Computed values

| formula | space group | functional | remark | result |
|---|---|---|---|---|
| F-43m ZnS (110) on top of Pn-3m Cu2O (110) | - | r2SCAN+rVV10 | - | separation work 0.883 J m⁻²; shortest film–substrate distance 2.02 angstrom; interfacial dipole energy 0.250 eV |
| WSeS/phosphorene van der Waals heterostructure | - | r2SCAN+rVV10 with HSE06 band edges | this method failed a lab check: barrier for holes | ΔEv (phosphorene relative to WSeS) 0.524 eV |
| Ti2Ta2AlC3 MAX phase | - | r²SCAN | - | calculated density 8.84 g cm⁻³; cohesive energy per atom 7.29 eV/atom; DOS at EF 0.274 per eV per atom |
| I4/mmm Ca4P2O (001)/P42/mnm SnO2 (100) heterojunction | - | r2SCAN+rVV10 with HSE06 band edges | - | ΔEv (Ca4P2O relative to SnO2) 3.25 eV; ΔEc (Ca4P2O relative to SnO2) 2.43 eV |
| Pm-3m ZrRh3 (100) contact on Fm-3m MgO (100) | - | r2SCAN+rVV10 with HSE06 band edges | this method failed a lab check: a barrier's change between two metals on one substrate | barrier height ΦBn 3.46 eV; barrier height ΦBp 3.24 eV |
| Pbcn Mo2C (101) on top of R-3m CuAlO2 (01-12) | - | r2SCAN+rVV10 | this method failed a lab check: work of separation | separation work 1.80 J m⁻² |
| Cr (110) on an Al-terminated Ti2AlC (0001) substrate | - | r2SCAN+rVV10 | - | ideal work of separation (W_sep) 3.43 J m⁻²; work of adhesion (lesser of the work of separation and twice the metal surface energy) 3.43 J m⁻²; interface spacing 2.15 angstrom |
| Pnma CaZrO3 (001) on top of P21/c Pb2O3 (100) | - | r2SCAN+rVV10 | - | separation work 0.729 J m⁻²; shortest film–substrate distance 2.31 angstrom; interfacial dipole energy -0.169 eV |
| P63mc GaN (11-20) on top of F-43m AlAs (110) | - | r2SCAN+rVV10 | - | separation work 1.27 J m⁻²; shortest film–substrate distance 1.85 angstrom; interfacial dipole energy -0.223 eV |
| Pnma IrGe (001) on top of F-43m ZnS (100) | - | r2SCAN+rVV10 | - | shortest film–substrate distance 2.37 angstrom; interfacial dipole energy 0.0346 eV |
| R-3c Ga2O3(0001) on R-3c RhF3(0001), fit 2 | - | r2SCAN+rVV10 | - | separation work 3.13 J m⁻²; shortest film–substrate distance 1.91 angstrom; interfacial dipole energy -1.07 eV |
| Fm-3m CaF2 (111) on top of P63mc ZnO (0001)A | - | r2SCAN+rVV10 | - | separation work 0.864 J m⁻²; shortest film–substrate distance 2.03 angstrom; interfacial dipole energy 2.14 eV |
| Fm-3m SrF2(110) on I-42m Cu2CdSnS4(001), fit 2 | - | r2SCAN+rVV10 | - | separation work 0.447 J m⁻²; shortest film–substrate distance 2.09 angstrom; interfacial dipole energy -1.35 eV |
| Ti3P(211) surface | I-4, No. 82 | r²SCAN | - | surface formation energy 2.27 J m⁻² |
| BeGa2SiAs4 | I-42m, No. 121 | r²SCAN | - | computed smallest direct band-gap energy Eg,dir 1.55 eV |
| PbTiO3–NaTa0.25Sb0.75O3 heterointerface, strained to LSAT (001) | - | a dielectric-dependent hybrid + SOC | this method failed a lab check: barrier for electrons | ΔEc (NaTa0.25Sb0.75O3 relative to PbTiO3) 0.169 eV |
| Be2HfF8 | P-4n2, No. 118 | r²SCAN | - | G-modulus 23 GPa; modulus of elasticity in tension 60 GPa |
| Fm-3m LiBr (100)/Pm-3m CsPbCl3 (100) heterojunction, coincidence cell 3 | - | r2SCAN+rVV10 with HSE06 band edges | - | ΔEv (LiBr relative to CsPbCl3) -1.26 eV; ΔEc (LiBr relative to CsPbCl3) 3.33 eV |
| YNi2Si2 | Pbcm, No. 57 | r²SCAN | the crystal is unstable | energy released on reaction with solid magnesium 0.24 eV per Mg atom |
| Fm-3m NaBr (100)/R-3m TlBiS2 (0001) heterojunction, coincidence cell 2 | - | r2SCAN+rVV10 with HSE06 band edges | - | ΔEv (NaBr relative to TlBiS2) -2.77 eV; ΔEc (NaBr relative to TlBiS2) 2.17 eV |
| P-3m1 MgI2 (0001)/Immm Rb2PtS2 (011) heterojunction | - | r2SCAN+rVV10 with HSE06 band edges | - | ΔEv (MgI2 relative to Rb2PtS2) -3.16 eV; ΔEc (MgI2 relative to Rb2PtS2) -1.43 eV |
| Fm-3m LiF (100)/Pnma PrScO3 (100) heterojunction | - | r2SCAN+rVV10 with HSE06 band edges | 4f levels left out | ΔEv (LiF relative to PrScO3) -3.09 eV; ΔEc (LiF relative to PrScO3) 2.69 eV |
| Pnma Sb2Se3 (100)/Pnma YCuS2 (100) heterojunction | - | r2SCAN+rVV10 with HSE06 band edges | - | ΔEv (Sb2Se3 relative to YCuS2) 0.321 eV; ΔEc (Sb2Se3 relative to YCuS2) -0.990 eV |
| Fm-3m PbTe(100) on P3121 Te(10-10) | - | r2SCAN+rVV10 | - | separation work 0.367 J m⁻²; shortest film–substrate distance 3.36 angstrom; interfacial dipole energy -0.0274 eV |